Compound  Symmetry  System  Functional  Remark  Result
Ge4 La3 Li4  Immm  (110) slab, different surface termination  DFT-PBE  -  surface energy 0.98 J/m²
F4 Pm1 Rb1  P4/mmm  -  DFT-HSE06  4f levels left out  computed band gap 8.41 eV
⅓ H + ⅓ I + ⅓ OH on Si(111) at −2.5% strain  -  -  DFT-PBEsol  -  grafting energy -0.436 eV per site
Au2 In1 Np1  Fm-3m  -  DFT-r2SCAN  -  formation energy -0.60 eV per atom